(100)-oriented Mg5STe4 surface [I-4m2], 4.5 Å film / mBEEF (remark: doubtful: the cells may differ in a second way, such as a distortion that only some of them made, so their differences needn't come from the stated change) / IP 6.00 eV
MnNi2Pt [I-4m2], chromium atom occupying a manganese lattice site (Cr_Mn), 1 in 8 / GGA-PBEsol (remark: doubtful) / D(E) averaged from about 0.4 eV below to about 0.4 eV above EF 1.227 states/eV per atom / spin polarization ratio near the Fermi energy -7.05 % / net spin magnetization integrated over the cell 4.226 Bohr magnetons / largest atomic spin magnetic moment 3.107 Bohr magnetons
(110)-oriented Hf2MgZr surface [P4mm], 8.8 Å film / rev-vdW-DF2 / D(E) averaged from about 0.2 eV below to about 0.2 eV above EF 1.040 states/eV per atom
N8Sc5Ti3 [R-3m] / MACE-MPA-0 (machine-learned potential) / elastic stiffness c44 161.8 GPa / Poisson's ratio (Voigt–Reuss–Hill average) 0.205
AgMg6Pt5 [P2/m] / HISS / calculated bandgap 0.00 eV
CeClTe, (001) thin film, about 8 Å thick / HSE12s / magnetic moment per atom 0.33 Bohr magnetons per atom
Co4PdZr [F-43m] / r²SCAN / D(E) averaged from about 0.4 eV below to about 0.4 eV above EF 1.023 states/eV per atom / spin polarization ratio near the Fermi energy -63.06 % / largest atomic spin magnetic moment 1.819 Bohr magnetons
Fe4Ni5Pt4 [P-1], gallium atom occupying a nickel lattice site (Ga_Ni) (next to 4 Fe and 8 Ni), 1 in 10 / GGA-PBEsol / substitution energy E_sub -0.57 eV
K2HTiF7 [P21/m] / HSE / calculated largest eigenvalue gap in the neighborhood of the Fermi level 7.293 eV / calculated E_gap (HOMO-LUMO) 7.293 eV
(110)-oriented Ir4ScY3 surface [P4/mmm], 11.6 Å film / r²SCAN / mean distance to the closest neighbouring atom 2.818 Å / geometric slab thickness excluding atomic radii 9.823 Å / minimum interatomic distance 2.656 Å
Al2N4ScY [R3m], lead atom occupying an yttrium lattice site (Pb_Y), 1 in 4 / HSE (remark: doubtful: a hybrid seldom loses a moment, so this one has probably kept a false state from its start) / calculated largest eigenvalue gap in the neighborhood of the Fermi level 0.821 eV / calculated E_gap (HOMO-LUMO) 0.000 eV / net spin magnetization integrated over the cell 0.000 Bohr magnetons / largest atomic spin magnetic moment 0.000 Bohr magnetons
4H-SiC [P63mc], Ge substituting for Si (site 2 of 2), 1 in 16 / r²SCAN / substitution energy E_sub 1.40 eV
FH2K3 [Immm], selenium atom occupying a fluorine lattice site (Se_F), 1 in 5 / TASK / net spin magnetization integrated over the cell 1.004 Bohr magnetons / largest atomic spin magnetic moment 0.503 Bohr magnetons
GeYZr, (100) thin film, about 8 Å thick (on the ordered crystal's own axes) / vdW-DF3-opt1 / D(E) averaged from about 0.2 eV below to about 0.2 eV above EF 1.053 states/eV per atom
Hf2S3Se3Ta [R3], 2D sheet, 2 layers / HSEsol+SOC / D(E) averaged from about 0.2 eV below to about 0.2 eV above EF 0.338 states/eV per atom
La2CuZnSi2 [P-6m2], neutral Si-on-Cu antisite, 24-atom cell / TM / D(E) averaged from about 0.4 eV below to about 0.4 eV above EF 0.567 states/eV per atom
PtS4V [C2/m], 2D sheet, 1 layer / HSE06+D3(BJ) / largest atomic spin magnetic moment 1.207 Bohr magnetons
Ca2I6Mn, 2D sheet / HLE16 / electron affinity χ 5.09 eV
Mo13Ti3 [Amm2] / r²SCAN / unit-cell edge length a 6.296 Å / lattice parameter b 8.892 Å / c lattice constant 8.918 Å
Al5As3InP3 [P3m1], tin atom occupying an aluminum lattice site (Sn_Al) (site 4 of 5), 6.67% Sn / GGA-PBEsol / D(E) averaged from about 0.4 eV below to about 0.4 eV above EF 0.267 states/eV per atom
Te2Zr [P6_3mc], 2D sheet, 3 layers / LDA (remark: doubtful: the result may have an error that comes from the set-up or the analysis) / vacuum work function 5.17 eV
Fe2Ni5Pt2, (100) thin film, about 12 Å thick (on the ordered crystal's own axes), with Co for the outermost Ni / GGA-PBEsol / vacuum work function 5.09 eV
C2GaTa4Zn [P-6m2] / r²SCAN / D(E) averaged from about 0.4 eV below to about 0.4 eV above EF 0.351 states/eV per atom
B4Rh3Sc [P6_3/m], yttrium atom occupying a scandium lattice site (Y_Sc), 1 in 4 / r2SCAN+SOC (remark: doubtful: it includes the strain energy of another functional's geometry) / substitution energy E_sub 0.81 eV
CrCs2F6, (110) thin film, about 13 Å thick, with Cl for the outermost F / r²SCAN / largest atomic spin magnetic moment 1.764 Bohr magnetons
Ge3Hf3N8 [C2], aluminum atom occupying a germanium lattice site (Al_Ge) (site 1 of 2), 1 in 6 / r²SCAN / unit-cell edge length a 9.655 Å / lattice parameter b 7.466 Å / c lattice constant 6.682 Å / mean dopant-site bond length (CN = 4) 1.955 Å / relative change in mean atomic volume 0.193 %
Nb2Sb12Te21 [P1], close pair / HSE / net spin magnetization integrated over the cell 2 Bohr magnetons / largest atomic spin magnetic moment 1.029 Bohr magnetons
Cr3RuV4 [Pmmm] / OFR2 / D(E) averaged from about 0.4 eV below to about 0.4 eV above EF 0.686 states/eV per atom
PtSe8SnV2 [C2/m], 2D sheet, 2 layers / LDA (remark: doubtful: the cells may differ in a second way, such as a distortion that only some of them made, so their differences needn't come from the stated change) / vacuum work function 5.46 eV
Cu3Au-type Cu3Pd, antimony atom occupying a palladium lattice site (Sb_Pd), 1 in 8 / r²SCAN / D(E) averaged from about 0.4 eV below to about 0.4 eV above EF 0.283 states/eV per atom
TiNbO4 [Cm], neutral Nb vacancy (site 2 of 3), 36-atom cell / GGA-PBEsol / D(E) averaged from about 0.4 eV below to about 0.4 eV above EF 0.333 states/eV per atom
As4CrMo [Cm] / HSE / volume 15.6 Å³/atom